DFT results

crystal; space group; theory; result
Y2RuIr3P4; P-4m2; DFT-r2SCAN; "Im ε_inter at ħω = 3 eV 14; Im ε_inter at ħω = 5 eV 9.3"
tetragonal CuAg2Au9; P4/mmm; DFT-r2SCAN; "Im ε_inter at ħω = 3 eV 7.7; Im ε_inter at ħω = 5 eV 4.4"
tetragonal RhIr; P4/mmm; DFT-r2SCAN; "Im ε_inter at ħω = 3 eV 16; Im ε_inter at ħω = 5 eV 3.8"
orthorhombic TiIr2; Cmmm; DFT-r2SCAN; "Im ε_inter at ħω = 0.5 eV 46; Im ε_inter at ħω = 0.75 eV 34; Im ε_inter at ħω = 1 eV 26; Im ε_inter at ħω = 1.25 eV 26; Im ε_inter at ħω = 1.5 eV 29; Im ε_inter at ħω = 2 eV 36"